DFT results

Crystal, System, Functional, Remark, Result
gaseous IrF3⁺, cation of: iridium trifluoride, ωB97M-V//ωB97X-D3(BJ), a ground state's spin is unsure, ground state multiplicity M 2
gaseous VBr4⁺, cation of: vanadium tetrabromide, ωB97M-V//ωB97X-D3(BJ), -, ground state multiplicity M 1
gaseous SiMe(OMe), name: methoxo(methyl)silicon, ωB97M-V//ωB97X-D3(BJ), -, ground state multiplicity M 1
gaseous O3, -, ωB97M-V//PBE0-D3(BJ), spin-contaminated, electronic ground-state spin multiplicity 1
gaseous Ge(thd)2, "thd: 2,2,6,6-tetramethyl-3,5-heptanedionato", ωB97M-V//PBE0-D3(BJ), -, electronic ground-state spin multiplicity 1
gaseous MoF4, -, ωB97M-V//ωB97X-D3(BJ), -, multiplicity of the most stable spin state 3
gaseous Ti(NH3), name: amminetitanium, ωB97M-V//ωB97X-D3(BJ), -, ground state multiplicity M 3
gaseous PO⁻, anion of: phosphorus monoxide, ωB97M-V//ωB97X-D3(BJ), -, ground state multiplicity M 3
gaseous Mo(OMe)3⁺, cation of: trimethoxomolybdenum, ωB97M-V//ωB97X-D3(BJ), a ground state's spin is unsure, ground state multiplicity M 1
gaseous Hf(NCO)⁺, cation of: (isocyanato)hafnium, ωB97M-V//ωB97X-D3(BJ), spin-contaminated, ground state multiplicity M 1
gaseous Ta(OH)2⁺, cation of: dihydroxotantalum, ωB97M-V//ωB97X-D3(BJ), a ground state's spin is unsure, ground state multiplicity M 3
gaseous [V(OMe)4]2, -, ωB97M-V//PBE0-D3(BJ), a ground state's spin is unsure, electronic ground-state spin multiplicity 3
gaseous Si(NHtBu)⁻, anion of: (tert-butylamido)silicon, ωB97M-V//ωB97X-D3(BJ), a ground state's spin is unsure; the ion is at best metastable, ground state multiplicity M 3
gaseous ReH3⁺, cation of: rhenium trihydride, ωB97M-V//ωB97X-D3(BJ), -, ground state multiplicity M 4
gaseous NH, name: imidogen, ωB97M-V//ωB97X-D3(BJ), -, ground state multiplicity M 3
gaseous MnI3, -, ωB97M-V//PBE0-D3(BJ), spin-contaminated, electronic ground-state spin multiplicity 5
gaseous SiMeF, name: fluoro(methyl)silicon, ωB97M-V//ωB97X-D3(BJ), -, ground state multiplicity M 1
gaseous La(OH)2⁻, anion of: dihydroxolanthanum, ωB97M-V//ωB97X-D3(BJ), -, ground state multiplicity M 1
gaseous PtCl2(PMe3)2, -, ωB97M-V//PBE0-D3(BJ), -, electronic ground-state spin multiplicity 1
gaseous LaCl, -, ωB97M-V//PBE0-D3(BJ), spin-contaminated; a ground state's spin is unsure, electronic ground-state spin multiplicity 1
gaseous Bi(NH2)2⁻, anion of: diamidobismuth, ωB97M-V//ωB97X-D3(BJ), -, ground state multiplicity M 1
gaseous AlCl(SH)⁻, anion of: chloro(sulfanyl)aluminium, ωB97M-V//ωB97X-D3(BJ), -, ground state multiplicity M 1
gaseous CoHCl2⁻, anion of: dichlorohydridocobalt, ωB97M-V//ωB97X-D3(BJ), -, ground state multiplicity M 4
gaseous W(OH)2, name: dihydroxotungsten, ωB97M-V//ωB97X-D3(BJ), a ground state's spin is unsure, ground state multiplicity M 3
gaseous MoO2(OEt)⁻, anion of: ethoxodioxomolybdenum, ωB97M-V//ωB97X-D3(BJ), -, ground state multiplicity M 1
gaseous RuBr(CO)4⁻, anion of: bromotetracarbonylruthenium, ωB97M-V//ωB97X-D3(BJ), -, ground state multiplicity M 1
gaseous NiCl2(AsH3)⁻, anion of: (arsine)dichloronickel, ωB97M-V//ωB97X-D3(BJ), -, ground state multiplicity M 2
gaseous SbH2, -, ωB97M-V//PBE0-D3(BJ), -, electronic ground-state spin multiplicity 2
gaseous Pt(OAc)2⁺, cation of: bis(acetato)platinum, ωB97M-V//ωB97X-D3(BJ), -, ground state multiplicity M 2
gaseous CoBr⁺, cation of: cobalt monobromide, ωB97M-V//ωB97X-D3(BJ), -, ground state multiplicity M 4
gaseous Ir(allyl)(chd), "chd: 1,3-cyclohexadiene", ωB97M-V//PBE0-D3(BJ), -, electronic ground-state spin multiplicity 1
gaseous MoCl3, name: molybdenum trichloride, ωB97M-V//ωB97X-D3(BJ), -, ground state multiplicity M 4